Within RPBE ΔSCF on r2SCAN+rVV10 geometries, an N atom (bonded to N, and to 2 Mo of the surface) of intact adsorbed N2O on Mo(110)-(2×1) with 0.5 ML of O in threefold hollow sites (coverage 0.89 × 10¹⁴ cm⁻²) (remark: at best metastable, as a reacted form is lower) is found to have a core-level N 1s binding energy (from the Fermi level, calibrated to one measured line) of 397.28 eV.